Calculated properties

* Cd₂ZnTe₃ (Cc), sulfur incorporated on the tellurium sublattice (S_Te) (site 2 of 3), 1 of 18 replaced: r²SCAN+SOC (remark: doubtful: it includes the strain energy of another functional's geometry) energy of substitution -0.42 eV
* TaWN (P31m), sulfur incorporated on the nitrogen sublattice (S_N) (site 2 of 2), 1 of 9 replaced: r²SCAN+SOC energy of substitution 3.40 eV
* Rb4In2S5 (P-1), Zn substituting for In (site 2 of 2), 1 in 8: PBEsol energy of substitution 1.32 eV
* Sc₂C (P3̄m1), tungsten incorporated on the scandium sublattice (W_Sc), 1 of 18 replaced: PET-MAD-S 1.6 (machine-learned potential) energy of substitution 0.79 eV
* W₂Fe₃Al₂ (R3m), ruthenium incorporated on the iron sublattice (Ru_Fe) (site 3 of 3), 1 of 12 replaced: r²SCAN+rVV10 energy of substitution -0.43 eV
* Ta₂Nb₄CN₅ (Pmm2), antimony incorporated on the tantalum sublattice (Sb_Ta) (next to 6 N), 1 of 8 replaced: r2SCAN energy of substitution 6.07 eV
* Zr₅CoPb₃ (P6₃/mcm), copper incorporated on the cobalt sublattice (Cu_Co), 1 of 4 replaced: rev-vdW-DF2 (remark: doubtful: it includes the strain energy of another functional's geometry) energy of substitution 0.20 eV
* keatite (SiO₂), chromium incorporated on the silicon sublattice (Cr_Si) (site 1 of 2), 1 of 12 replaced: PBEsol energy of substitution 4.03 eV